Calculated properties

formula  space group  case  method  remark  result
monoclinic Cu2HgGeS3Te (010)  #8  7.9 Å thick layer  DFT (PBEsol)  -  ionization energy 5.35 eV
tetragonal CrMn2Pt  #123  -  r2SCAN meta-GGA  doubtful  formation energy -0.49 eV/atom
orthorhombic BeZn2SSe2 (100)  #44  3.8 Å thick layer  HSE06 hybrid DFT  -  ionization energy 6.45 eV
Si7CGe6  R3  neutral O interstitial, 28-atom cell, from the pure elements  SOGGA  doubtful: it includes the strain energy of another functional's geometry  formation energy -2.17 eV